At the r2SCAN level, a (111)-oriented surface of Rb₂ReBr₆ (Fm3̄m, No. 225) (thickness t = 12.1 Å) (remark: not the ground state) shows an E_vac − E_CBM of 4.04 eV.
According to PBEsol, a (112̄0)-oriented surface of InAl₃As₂Sb₂ (R3m, No. 160) (thickness t = 8.5 Å) has an E_vac − E_CBM of 4.17 eV.
At the rev-vdW-DF2 level, a (110)-oriented surface of Sn₂GeSi (I4̄2d, No. 122) (slab thickness 8.6 Å, H-passivated) shows an E_vac − E_CBM of 3.68 eV.
According to revTPSS, a (112̄0)-oriented surface of wurtzite AlP (thickness t = 7.7 Å) has an E_vac − E_CBM of 3.92 eV.
At the r2SCAN+D3(BJ)-ATM level, a (110)-oriented surface of LiBa₂RuO₆ (Fm3̄m, No. 225) (thickness t = 5.6 Å) shows an E_vac − E_CBM of 4.75 eV.
According to PBEsol, the (010) surface of Ba2SiO4 (P21/m) (11.4 Å film) has an E_vac − E_CBM of 1.62 eV.
According to PBEsol, a (100)-oriented surface of Mg₃MoN₄ (C2/m, No. 12) (thickness t = 9.0 Å) has an E_vac − E_CBM of 2.62 eV.
According to EV93, Te substituting for S (site 4 of 4) in a sheet of Hf3TiS4Se4 (1 in 12) has an E_vac − E_CBM of 4.90 eV.
At the AM05 level, a (100)-oriented surface of Ba₂PdPH (P2₁/m, No. 11) (thickness t = 13.0 Å) shows an E_vac − E_CBM of 0.34 eV.
According to HISS+SOC, a (100)-oriented surface of CsPbBr₃ (Cmcm, No. 63) (thickness t = 6.7 Å) has an E_vac − E_CBM of 3.55 eV.
According to HSE12s, a (101)-oriented surface of scheelite-type LuVO₄ (thickness t = 13.5 Å) has an E_vac − E_CBM of 2.54 eV.
At the WC level, a (010)-oriented surface of Ga₂Al₂NP₃ (Cm, No. 8) (thickness t = 5.5 Å) shows an E_vac − E_CBM of 4.75 eV.
According to r2SCAN, a (110)-oriented surface of RbK₂P (Fm3̄m, No. 225) (thickness t = 11.2 Å) has an E_vac − E_CBM of 1.85 eV.
According to r2SCAN+D3(BJ)-ATM, the (100) surface of AgCuAl2S4 (I-42m) (10.6 Å film) has an E_vac − E_CBM of 4.96 eV.
According to HSE06, a (001)-oriented surface of MoSn₂O₆ (P4₂/mnm, No. 136) (thickness t = 14.6 Å) (remark: doubtful) has an E_vac − E_CBM of 4.01 eV.
According to HISS, a (110)-oriented surface of Hg₂SSe (I4̄2d, No. 122) (thickness t = 6.4 Å) has an E_vac − E_CBM of 4.36 eV.